VASP (PBEsol, Makov-Payne) run on vacancy on a threefold site with two neighboring tin atoms in polar HfO2 at a relative chemical potential Δμ(O) of −2 eV finished: depth of the first electron = 2.64 eV, optical depth of the first electron = 3.83 eV, binding energy = 0.423 eV